compound	space group	system	theory	remark	top zone-centre optical mode [1/cm]
Ga$_{3}$AlP$_{2}$As$_{2}$	Cmm2	-	r²SCAN	without LO-TO splitting	421
RbAgBr$_{2}$	P4/nmm	-	MACE-MPA-0+D3(BJ) (machine-learned potential)	without LO-TO splitting	169
BaPdPt$_{2}$O$_{6}$	Cmmm	keeping the SrPdPt$_{2}$O$_{6}$ lattice	HSE06	without LO-TO splitting	802
Ga3AlPN3	Pm	+1.6% uniaxial strain along [100]	SevenNet-0 (machine-learned potential)	without LO-TO splitting	507
WCuIrRh	I$\bar{4}$m2	-	HSE06	without LO-TO splitting	230
In$_{3}$GaSe$_{2}$S$_{2}$	Cm	at p = 6 GPa	rVV10	without LO-TO splitting	287
Ca$_{2}$Pt$_{5}$AuAl$_{4}$	Cmmm	uniaxial ε_[001] = +1.5%, ε$_{⊥}$ = 0	PBEsol	without LO-TO splitting	403
Mo$_{4}$ZnGaC$_{2}$	P$\bar{6}$m2	-	PBEsol	without LO-TO splitting	648
GaBiO$_{4}$	Cmmm	-	HISS	without LO-TO splitting	779
Sn$_{2}$O$_{3}$ (tin sesquioxide)	C2/m	-	rVV10	without LO-TO splitting	612
HfPt$_{2}$S$_{6}$	C2/m	-	rVV10	without LO-TO splitting	328
Cd$_{2}$Pb$_{2}$SnS$_{5}$	R3m	keeping the Mg$_{2}$Pb$_{2}$SnS$_{5}$ lattice	r²SCAN	without LO-TO splitting	269
K$_{2}$NaAgF$_{6}$	Fm$\bar{3}$m	keeping the K$_{2}$NaCuF$_{6}$ lattice	HSE06	doubtful: the cells may be in different spin or electronic states, so their differences needn't come from the stated change; without LO-TO splitting	543
AgAu$_{2}$PSe$_{4}$	I222	at p = 1.5 GPa	HISS	without LO-TO splitting	467
Li$_{2}$CdSiSe$_{4}$	I$\bar{4}$	-0.8% [100] uniaxial strain	HSE06	without LO-TO splitting	420
Sn2Ge5Si	P3m1	+1.5% uniaxial strain along [0001]	GFN1-xTB (tight binding)	without LO-TO splitting	362